Simulation summary

| crystal | space group | case | functional | remark | result | measured |
|---|---|---|---|---|---|---|
| Mg2AsN3 | Cmc21 | on the lattice of Mg2SbN3 | M08-SO | - | calculated Eg 5.58 eV | - |
| orthorhombic Ta₂SiC | Immm, orthorhombic | - | PET-MAD-S 1.6 (machine-learned potential) | - | formation energy from the elements -0.07 eV atom⁻¹ | - |
| wurtzite gallium mononitride | - | +6.75% shear strain between [1-100] and [11-20] | Stillinger-Weber (force field) | - | lowest optical phonon frequency at Γ (imaginary shown as negative) 168.1 cm^-1 | - |
| chalcopyrite AgGaS2 | I-42d | +3% biaxial strain in the (110) plane | hybrid DFT (HSE06) | doubtful: two programs disagree under PBEsol | calculated Eg 2.12 eV | unstrained AgGaS2 (chalcopyrite, I-42d): band gap 2.55 eV |
| monoclinic Li₂LaBiTe₄ | P2/m, monoclinic | - | hybrid DFT (HSE06) | without LO-TO splitting | ω_max(Γ) 199 cm^-1 | - |
| orthorhombic Mg₃TaNb₂Pt₆ | Cmmm, orthorhombic | - | hybrid DFT (HSE06) | - | calculated Eg 0.00 eV | - |
| tetragonal AgZn₂AlO₄ | I-42m, tetragonal | - | DFT (r2SCAN) | - | ρ_calc 5.629 g/cm^3; average nearest-neighbor distance 1.892 Å; cell length a 4.821 Å; unit cell dimension c 8.368 Å; average distance from the Al site to its 4 nearest neighbors 1.766 Å | - |
| AlP | P42/mnm | +1.5% biaxial strain in the (100) plane | rSCAN | - | calculated Eg 1.96 eV | unstrained AlP (F-43m): band gap 2.45 eV (300 K) |
| hexagonal ordered Hf₀.₅Zr₀.₂₅Ti₀.₂₅N | P-6m2, hexagonal | - | PBEsol+DMFT | - | largest long-lived d-shell local moment in the paramagnetic state 0.039 μ_B; largest instantaneous d-shell magnetic moment 1.401 μ_B; quasiparticle mass renormalisation 1.042 | - |
| rhombohedral PbCdSe₂ | R-3m, rhombohedral | +2% uniaxial strain along [0001], other dimensions held | DFT (r2SCAN) | - | calculated Eg 0.77 eV | - |
| trigonal ordered In₀.₂₅Al₀.₇₅Sb₀.₂₅As₀.₇₅ | P3m1, trigonal | - | DFT-LDA | - | directionally averaged hole effective mass (harmonic mean) 0.200 m₀ | - |
| LiTlS | P4/nmm | - | vdW-DF2 | - | incompressibility 19 GPa | - |
| hexagonal ZrTiSi | P-62m, hexagonal | - | PET-OMat-S (machine-learned potential) | - | incompressibility 128 GPa | - |
| GaAlP2 | C2/m | - | DFT (r2SCAN) | without LO-TO splitting | ω_max(Γ) 469 cm^-1 | - |
| trigonal TaWSe₂Te₂ | P3m1, trigonal | +1% biaxial strain in the (0001) plane | hybrid DFT (HSE06) | - | calculated Eg 0.00 eV | - |
| tetragonal Mo₃Ge | P4/mmm, tetragonal | - | optPBE-vdW | - | formation energy from the elements 0.15 eV atom⁻¹ | Mo3Ge (Pm-3n): formation enthalpy -21 kJ/mol, or -0.0544 eV/atom |